Calculated properties

a W(111) contact to 1L-HfS2 was studied in r²SCAN+rVV10 (remark: the sheet didn't stay whole), where its work of separation without relaxation equals 2.19 J m-2, its interlayer distance equals 1.72 Å, its WF of the contact equals 4.21 eV and its vacuum level change (sheet-covered minus bare surface) equals 0.814 eV. the PrMg2(110) [Fd-3m]/ZnS(110) [F-43m] interface was studied in r²SCAN+rVV10 with HSE06 band edges (remark: this method failed a lab check: a barrier's change between two metals on one substrate; 4f levels left out), where its n-type Schottky barrier equals 1.16 eV and its p-type Schottky barrier equals 2.25 eV. Within r²SCAN+rVV10, TaSi2(10-10) [P6_422]/TbNiSb(100) [F-43m] is found to have a shortest distance across the interface of 2.20 Å and an interfacial dipole shift of 0.208 eV. the NaCl(110) [Fm-3m]/SnWO4(010) [Pnna] heterojunction was studied in r²SCAN+rVV10 with HSE06 band edges, where its valence-band edge of the film above that of the substrate equals -2.33 eV and its conduction-band edge of the film above that of the substrate equals 2.57 eV. LiZnP(110) [F-43m]/ZnSe(110) [F-43m] was studied in r²SCAN+rVV10, where its ideal work of separation equals 1.30 J m-2, its shortest distance across the interface equals 2.37 Å and its interfacial dipole shift equals -0.811 eV. Within HSE06, boron subphosphide in R-3m, no. 166 is found to have a calculated direct gap Eg^dir of 3.47 eV. Sc6Al2N in Fm-3m, no. 225 (compare: mixture) was studied in RPBE, where its RPBE equilibrium volume equals 20.01 Å3/atom, its formation energy computed using the RPBE functional equals -0.632 eV atom⁻¹ and its largest atomic magnetic moment calculated with the RPBE functional equals 0.00 μ_B. Within r²SCAN+rVV10, KNbO3(100) [Amm2]/PbZrO3(001) [Pbam], coincidence cell 2 is found to have an ideal work of separation of 0.982 J m-2, a shortest distance across the interface of 2.15 Å and an interfacial dipole shift of -1.23 eV. Within r²SCAN+rVV10, Fm-3m Au(111) on P-3m1 SrMg2Sb2(0001) is found to have a shortest distance across the interface of 2.58 Å and an interfacial dipole shift of 1.81 eV. the PbF4(001) [I4/mmm]/TiO2(100) [P4_2/mnm] heterojunction was studied in r²SCAN+rVV10 with HSE06 band edges, where its valence-band edge of the film above that of the substrate equals -1.79 eV and its conduction-band edge of the film above that of the substrate equals -1.41 eV. Within a dielectric-dependent hybrid+SOC, the β-Al0.5In0.25Ga1.25O3–β-Al1.5In0.25Ga0.25O3 heterointerface, strained to β-Ga2O3 (001) is found to have a conduction-band edge of the second layer above that of the first layer of 0.669 eV, a calculated Eg(first layer) of 5.16 eV and a calculated Eg(second layer) of 6.21 eV. a Sb2Te3/GeH van der Waals heterostructure was studied in r²SCAN+rVV10, where its binding energy per unit area equals 9.07 meV/Å², its interlayer distance equals 2.78 Å and its dipole-induced potential step at the interface equals -0.00168 eV.